Computed values

## TiNb2TaC4 (space group P2/m), neutral Ti-on-Ta antisite, 32-atom cell
r2SCAN+D3(BJ)-ATM+SOC results
density of states N(E) averaged over approximately E_F ± 0.4 eV: 0.321 states/eV per atom

## rock-salt PbSe, (0 0 1)-oriented surface, 6.2 Å thick
DFT-r2SCAN results
E_vac − E_CBM: 2.92 eV
measured: PbSe (Fm-3m): electron affinity 4.2 eV

## Al5GaN6 (space group No. 157)
DFT-PBEsol results
a-axis length: 5.409 Å
unit-cell edge length c: 5.025 Å

## KLaSiS4 (space group No. 11), Ba_{La} center, 1 of 4 replaced
r2SCAN+D4 results
remark: doubtful: it includes the strain energy of another functional's geometry
substitutional energy: 2.41 eV